Simulation summary

Formula & Space group & Method & Remark & Mixing energy relative to S and Te in the P3121 structure [meV per atom] \\
\hline
Te$_{2}$S & C2 & MACE-MPA-0+D3(BJ) (machine-learned potential) & doubtful: the cell and its end members may not have kept one structure & 44.44 \\